First-principles data

At the PBEsol level, the band of the antisymmetric deformation of GeH3 bonded to Ge (4 modes per cell) at the reacting site after the step Ge2H6(g) → GeH3* + GeH3* (at neighbouring atoms of two dimers in one row (bare Ge and bare Ge)) on H/Si(001)-(2×1) (fully covered apart from the reacting sites) (cell area 2.4 nm²) (remark: not checked against measurements; the product may have lower forms; rough, from few k-points) shows an IIR per cell (in-plane, x + y) of 220 km/mol.